Calculated properties

ordered Hf0.5Zr0.5S3, two-dimensional crystal | rev-vdW-DF2 | largest normal-mode wavenumber at the simulation cell's Brillouin-zone center: 508.4 cm-1
V3NbSr5O15 (P3m1) | PET-OMAD-S (machine-learned potential) | largest normal-mode wavenumber at the simulation cell's Brillouin-zone center: 855.6 cm-1
VNbTa2S10 (Pm) | PET-MAD-S 1.6+D3(BJ) (machine-learned potential) | largest normal-mode wavenumber at the simulation cell's Brillouin-zone center: 607.5 cm-1 | enthalpy of mixing ΔH_mix from the Pm end members Nb3VS10 and Ta3VS10: 0.389 meV atom⁻¹
Pt2Ni3Co3Fe6 (Amm2) | SevenNet-0 (machine-learned potential) (remark: doubtful: it relaxed to a cell whose proportions differ from the given one's by over 8%) | largest normal-mode wavenumber at the simulation cell's Brillouin-zone center: 249.9 cm-1